DFT results

Task: estimate the PET-OMat-S (machine-learned potential) result for Ru6In5P in Immm.
Answer: volume per atom 16.2 Å3/atom

Task: estimate the r²SCAN result for Mg2LaAs2 in P-3m1 (+1.5% biaxial strain in the (0001) plane).
Answer: unit-cell parameter a 4.436 Å, lattice parameter c 7.182 Å, crystallographic density D_x 4.577 g/cm³, avg. NN distance r_NN 2.769 Å, minimum first-shell distance around La 3.170 Å and maximum distance from La to its first-shell neighbors 3.170 Å

Q: What does WC give for BaLiBi in P6_3/mmc (remark: without LO-TO splitting)?
A: The highest optical phonon frequency at Γ is 333 cm⁻¹.

Q: What does r²SCAN give for Fe2Co3Ga in Cmmm?
A: The calculated band gap is 0.00 eV.

Q: What does r²SCAN give for NbPt in Pm-3m?
A: The ΔE_f is -0.31 eV atom⁻¹.

Q: What does MACE-MPA-0 (machine-learned potential) give for tetragonal SrTiO3 in I4/mcm (-3% biaxial strain in the (001) plane, other dimensions held)?
A: The E_strained − E_unstrained is 28.44 meV/atom and the mean biaxial stress (tension positive) is -13.18 GPa.

Q: What does r²SCAN give for K2TaAlO6 in P4/mmm (P4/mmm order with 33% unlike pairs)?
A: The volume per atom is 12.0 Å3/atom.

Task: estimate the Hartree-Fock result for Cs4Pd2Te3Se in Cmc2_1 (Cm order with 50% unlike pairs).
Answer: calculated band gap 6.97 eV

Task: estimate the DFT-LDA result for Ti7Te in Fm-3m (at 12 GPa).
Answer: average DOS within approximately ±0.2 eV of the Fermi level 1.247 states/eV per atom

Task: estimate the r²SCAN result for YSc3Ru6Ni2 in R3m.
Answer: volume per atom 15.9 Å3/atom

Q: What does GGA-PBEsol give for MoCu3Co2 in P-6m2 (on the lattice of MoRu3Co2)?
A: The net spin moment is 0.59 μ_B/atom.

Task: estimate the GGA-PBEsol result for Ba2TiSnO6 in P4/mmm (-0.75% uniaxial strain along [001]).
Answer: volume per atom 13.2 Å3/atom

Task: estimate the DFT-LDA result for Zn2PbTe4 in I-42m.
Answer: volume per atom 30.5 Å3/atom

Task: estimate the GGA-PBEsol result for V2MoNi in P4/mmm.
Answer: average DOS within approximately ±0.2 eV of the Fermi level 1.266 states/eV per atom, mean Fermi speed 2.430 10⁵ m/s, arithmetic mean of the Voigt and Reuss shear moduli 83.34 GPa, polycrystalline Young's modulus (Hill) 223.0 GPa, single-crystal elastic constant C11 337.5 GPa and single-crystal elastic constant C12 155.2 GPa

Task: estimate the GGA-PBEsol result for UAuP2 in I4/mmm (remark: doubtful).
Answer: net spin moment 0.05 μ_B/atom

Task: estimate the r²SCAN result for Y6WO12 in R-3 (-1% uniaxial strain along [0001]) (remark: doubtful).
Answer: hole eff. mass (directional harmonic avg.) 2.186 mₑ